First-principles data

## rocksalt MgO with 4 B_Mg and 2 V_Mg per 16 f.u., lowest in energy of the arrangements tried, relaxed to σ_ij = 0, Cm space group
r2SCAN+rVV10 results
remark: not checked against measurements; the rock-salt cell is partly reconstructed
mean distance between magnesium and its coordinating neighbours: 2.070 Å
d_min of Mg bonds: 1.888 Å
effective coordination number (ECoN) of Mg: 5.4
greatest distance of any Mg atom from its ideal site: 1.65 Å
mean distance between boron and its coordinating neighbours: 1.376 Å
d_min of B bonds: 1.362 Å